Simulation summary

| crystal | space group | system | experiment | theory | result |
|---|---|---|---|---|---|
| Ag2 Co1 Ge1 Se4 | Pmn2₁, no. 31 | parallel magnetic moments | - | HSE06 | magnetization M 0.38 Bohr magnetons per atom |
| Be1 Te1 | F4̄3m, no. 216 | - | smallest direct gap = 4.1 eV (zinc blende, 300 K, optical reflection) | HSE06 | calculated minimum direct band gap 4.469 eV; directional harmonic mean hole mass ⟨1/mh*⟩⁻¹ 0.275 m0 |
| In3AlN2As2 | Pmm2 | - | - | OFR2 | density of electronic states g(E) within roughly 0.2 eV on either side of the Fermi level 0.166 states/eV per atom |
| C14 TiCr₂ | P6₃/mmc, no. 194 | -1% (0001) biaxial strain | - | r²SCAN+rVV10 | density of electronic states g(E) within roughly 0.4 eV on either side of the Fermi level 0.678 states/eV per atom; strain energy 2.755 meV per atom; average in-plane stress (σxx + σyy)/2 (tensile > 0) -3.401 GPa |